First-principles data

Task: estimate the r2SCAN molecular dynamics result for a primary O recoil in Al2O3 (corundum phase, site bonded to 4 aluminum atoms, 190-atom box at 0 K, knock-on in the [1 -0.64 -0.36 -0.5] direction, 54° from head-on with a bonded neighbor, initial line of flight missing the oxygen atom 2.6 Å ahead by 0.7 Å).
Answer: greatest kinetic energy of any other atom (after a recoil of 11.9 eV) 2.6 eV, greatest kinetic energy of any other atom (after a recoil of 14.3 eV) 3.4 eV, greatest kinetic energy of any other atom (after a recoil of 17.2 eV) 4.4 eV, greatest kinetic energy of any other atom (after a recoil of 20.6 eV) 4.9 eV, greatest kinetic energy of any other atom (after a recoil of 24.8 eV) 4.2 eV and greatest kinetic energy of any other atom (after a recoil of 29.7 eV) 5.6 eV